Calculated properties

compound & space group & system & theory & remark & result \\
\hline
Fe4CoSi & - & (101) film, about 11 Å thick (on the ordered crystal's own axes) & AM05 & - & theoretical VBM–CBM gap 0.00 eV \\
Ni6Ge2Si & P-62m & (10-10) surface, 11.1 Å film & MACE-MPA-0 (machine-learned potential) & - & surface energy per unit area 1.76 J m⁻² \\
zinc-blende HgSe & F-43m, no. 216 & zinc substituting for mercury, substitution level 1/16 & PET-OMAD-S (machine-learned potential) & - & substitution energy -0.86 eV \\
rhombohedral BeK4P2(11-20) surface & R-3m, no. 166 & 13.8 Å thin film & HSE06 & - & average nearest-neighbor distance 2.680 Å; extent of the slab's atomic coordinates along the surface normal 11.29 Å; smallest interatomic separation 1.985 Å \\
orthorhombic TiPSe(100) surface & Immm, no. 71 & 10.0 Å thin film & r²SCAN & - & theoretical VBM–CBM gap 0.00 eV \\
monoclinic NaO4I & C2/c, no. 15 & calcium substituting for sodium, substitution level 1/4 & r²SCAN & - & length of lattice vector a 7.497 Å; b-axis lattice constant 11.72 Å; unit-cell parameter c 5.302 Å; average bond length at the dopant site (8 nearest neighbors) 2.478 Å; relative change in volume per atom -0.205 % \\
In8Se7S & P3m1 & neutral Se vacancy (site 2 of 7), 48-atom cell, from the pure elements & LDA & doubtful: it includes the strain energy of another functional's geometry & formation energy E_f 2.46 eV \\
cubic AlCo2Mo & Fm-3m, no. 225 & - & HSE06 & - & density of states within about 0.4 eV of the Fermi energy 0.336 states/eV per atom; degree of spin polarisation around E_F 91.42 %; highest spin moment of any atom 1.513 μ_B \\